Nb2CaO6(10-11) (P-3)
functional: DFT (r2SCAN)
E_surf: 0.8 J/m²

NiBaO3(021) (Pnma), ISPIN = 1
functional: DFT (r2SCAN)
E_surf: 0.9 J/m²

TaCrO4(110) (P2/c)
functional: DFT (r2SCAN)
E_surf: 1.6 J/m²

ordered Cu2Se2.5S0.5(201) (Pmmn)
functional: DFT (r2SCAN)
E_surf: 0.3 J/m²

TlCu2Se2 (I4/mmm), (001) surface
functional: DFT (r2SCAN)
E_surf: 0.2 J/m²

L10 MnGa (P4/mmm), (201) surface
functional: DFT (r2SCAN)
E_surf: 1.4 J/m²

Ga2MgSiN4(102) (I-42m)
functional: DFT (r2SCAN)
E_surf: 2.2 J/m²

WOF4 (I4), (100) surface
functional: r²SCAN+rVV10
E_surf: 0.2 J/m²

HfCd3Na2O6(001) (Fddd)
functional: DFT (r2SCAN)
E_surf: 0.9 J/m²

SnIn12Ag5(116) (I422)
functional: DFT (r2SCAN)
E_surf: 0.5 J/m²

Tc3MoSc2(20-23) (P6_3/mmc)
functional: DFT (r2SCAN)
E_surf: 2.5 J/m²

Ac4La3Po8(01-12) (R-3m)
functional: r²SCAN+rVV10
E_surf: 0.5 J/m²

Ta3B4 (Immm), (141) surface
functional: DFT (r2SCAN)
E_surf: 3.1 J/m²

MoZnN2(0001) (P6_3mc)
functional: DFT (r2SCAN)
remark: may be polar
E_surf: 1.8 J/m²

Y3Se4(111) (Cmmm)
functional: DFT (r2SCAN)
E_surf: 0.7 J/m²

IrBe2Al (Fm-3m), (100) surface
functional: DFT (PBEsol)
E_surf: 1.4 J/m²

Hf3MgCaC2O3(10-17) (R3m)
functional: DFT (r2SCAN)
E_surf: 1.4 J/m²

Cd2Sc(0001) (P6_222)
functional: DFT (r2SCAN)
E_surf: 0.6 J/m²

BeMnB3(111) (P2/m), ISPIN = 1
functional: DFT (PBEsol)
E_surf: 2.8 J/m²

PdNiLiSb(100) (P4/nmm), ISPIN = 1
functional: DFT (PBEsol)
E_surf: 1.0 J/m²

Ga7ScP8(331) (F-43m)
functional: DFT (r2SCAN)
remark: may be polar
E_surf: 1.1 J/m²

InGa3S4 (P21/m), (001) surface
functional: r²SCAN+rVV10
E_surf: 0.6 J/m²

Zn2HfTiN4 (Pc), (010) surface
functional: DFT (r2SCAN)
E_surf: 1.7 J/m²

Nb4As3N(10-13) (P6_3/mmc)
functional: DFT (r2SCAN)
E_surf: 1.8 J/m²